Simulation summary

Task: estimate the B3LYP result for monoclinic ordered BeZn0.5Cd0.5Se2 (Pc) (remark: doubtful: it includes the strain energy of another functional's geometry).
Answer: energy of mixing from BeZnSe2 and BeCdSe2 in the Pna21 structure 6.333 meV/atom

Task: estimate the OFR2 result for triclinic ordered BeZn0.75Cd0.25Se2 (P1) (remark: doubtful: it includes the strain energy of another functional's geometry).
Answer: energy of mixing from BeZnSe2 and BeCdSe2 in the Pna21 structure 6.375 meV/atom

Q: What does OFR2 give for triclinic ordered BeZn0.25Cd0.75Se2 (P1) (remark: doubtful: it includes the strain energy of another functional's geometry)?
A: The energy of mixing from BeZnSe2 and BeCdSe2 in the Pna21 structure is 5.629 meV/atom.